{"compound": "In4As3Sb", "space_group": "Pmm2, orthorhombic", "system": "neutral Li interstitial defect, 32-atom cell, from the pure elements", "method": "SevenNet-l3i5 (machine-learned potential)", "E_f [eV]": -0.5}